DFT results

According to vdW-DF3-opt1, Pd₈Cu [I4/mmm] has a V/N of 14 Å³/atom.